First-principles data

[r2SCAN (VASP)] Al3Sc [Pm-3m], scandium on an aluminum site at an antiphase domain boundary lying on (111), rigid-body shift (1/2)[1-10]: μ(Sc) far from the fault = 0.14 Bohr magnetons